Computed values

Crystal & Space group & Theory & Lowest optical phonon at the zone centre (negative if imaginary) [cm⁻¹] \\
\hline
YSc2Sb3 & I4/mmm & PBEsol & 55.82 \\
PdCu4Ag2In2 & C2/m & PET-OMat-S (machine-learned potential) & 59.41 \\
MgNiGa & I4mm & r²SCAN & 172.8 \\
Pt4Fe4Ga & I4/mmm & MACE-MPA-0 (machine-learned potential) & 87.24 \\